Computed values

R-3c Ni3C(01-12) on Pnna BiNbO4(110) by r2SCAN+rVV10 with HSE06 band edges (remark: this method failed a lab check: a barrier's change between two metals on one substrate) => electron barrier 1.24 eV, hole barrier 2.91 eV
Pm-3m PrMg(100) on I4/mmm SrO2(001) by r2SCAN+rVV10 with HSE06 band edges (remark: this method failed a lab check: a barrier's change between two metals on one substrate; 4f levels left out) => electron barrier 2.61 eV, hole barrier 2.10 eV
Fm-3m Th(100) on I4mm BaSrTi2O6(110) [perovskite (100)] by r2SCAN+rVV10 with HSE06 band edges (remark: this method failed a lab check: a barrier's change between two metals on one substrate) => electron barrier 0.09 eV, hole barrier 3.21 eV
hexagonal BN(0001) contacted by cubic ScPt<sub>3</sub>(111) by r2SCAN+rVV10 with HSE06 band edges (remark: this method failed a lab check: a barrier's change between two metals on one substrate) => electron barrier 2.65 eV, hole barrier 2.86 eV
P21/c Co2Al9(011) on I41/amd CaCrO4(110) by r2SCAN+rVV10 with HSE06 band edges (remark: this method failed a lab check: a barrier's change between two metals on one substrate) => electron barrier 0.27 eV, hole barrier 3.28 eV
AlSb(110) covered by Pt<sub>2</sub>Ga<sub>3</sub> by r2SCAN with HSE06 band edges (remark: this method failed its lab check) => electron barrier 1.09 eV, hole barrier 0.48 eV
Nb2Se on SiGe(110) by r2SCAN with HSE06 band edges (remark: this method failed its lab check) => electron barrier 0.41 eV, hole barrier 0.62 eV
P-6m2 TaN(10-11) on R3m MoS2(0001) by r2SCAN+rVV10 with HSE06 band edges (remark: this method failed a lab check: a barrier's change between two metals on one substrate) => electron barrier 0.65 eV, hole barrier 0.76 eV